DFT results

| Compound | Symmetry | Functional | ΔEf [eV/atom] |
|---|---|---|---|
| Pt2RhGe | Fmmm | r2SCAN | -0.34 |
| NiGdGeSi | Cmcm, No. 63 | r2SCAN | -0.83 |
| Mg8NiIn5 intermetallic | I-4, No. 82 | r2SCAN | -0.06 |
| Rb2HgZr3O8 | R3m | r2SCAN | -2.74 |
| Sc5Zr3N8 | R-3m | r2SCAN | -2.13 |
| calcium plutonium hafnium nitride Ca2PuHfN4 | P2/m, No. 10 | r2SCAN | -1.61 |
| barium zinc germanide Ba2ZnGe | P2_1/m, No. 11 | r2SCAN | -0.47 |
| potassium europium tantalum phosphide K5EuTaP4 | Cc, No. 9 | r²SCAN+rVV10 | -0.77 |
| cesium lanthanum bismuth telluride Cs3La2BiTe6 | C2/m, No. 12 | r²SCAN+rVV10 | -1.41 |
| cesium palladium chloride CsPdCl3 | Ibam, No. 72 | r²SCAN+rVV10 | -1.39 |
| molybdenum phosphide | Pnma, No. 62 | r2SCAN | -0.61 |
| NiSe2Br | C2/m, No. 12 | r²SCAN+rVV10 | -0.29 |